Computed values

Calculations on Sr_Si in zinc-blende GeSi (ordered host, q = 0, Sr relaxes off-site to an interstitial-like position next to a vacancy) with r²SCAN (remark: rough, as its electronic state depends on the k-points) yield a Sr off-site displacement Δr of 1.02 Å.